{"formula": "non-crystalline In–Ga–Zn oxide with [In]:[Ga]:[Zn] = 3:2:1", "case": "O atom (bonded to 4 In at 2.20 to 2.23 Å), pristine, quenched model 8", "xc": "LAK on r2SCAN geometries", "remark": "such values missed their lab check; a learned potential made the glass", "quadrupole coupling C_Q of ¹⁷O [MHz]": -1.79}